DFT results

At the r2SCAN+rVV10 level, a surface Hf atom (bonded to 4 F and 4 O; 2.2 Å below the adsorbate-free surface's top heavy atom) beside intact adsorbed acetic acid on fluorinated monoclinic HfO$_2$(-111) surface (18.3 F/nm²) (areal coverage of 0.76 per square nanometer) (remark: the surface is metastable, as it has a lower form; a bond of the surface opens) shows a shortest bond length Hf-F of 1.89 Å, a longest bond length Hf-F of 2.25 Å, a shortest bond length Hf-O of 2.08 Å and a longest bond length Hf-O of 2.42 Å.
According to r2SCAN+rVV10//rev-vdW-DF2, NO(ads) on Ir(111) (1.9 CH3C5H4/nm² preadsorbed) (lateral cell area: 1.61 nm²) (remark: the same calculation in rev-vdW-DF2 missed its lab check on clean surfaces) has an adsorption energy (negative if bound) of -2.34 eV.